- cubic Hf4Ni7Ge6 (space group Im-3m, #229), Pd substitutional on Ni (6-fold site), doped with 14.3% palladium: r2SCAN meta-GGA cell parameter a 7.897 Å, mean distance between the dopant and its 6 nearest neighbours 2.549 Å, per-atom volume change ΔV/V0 2.248 %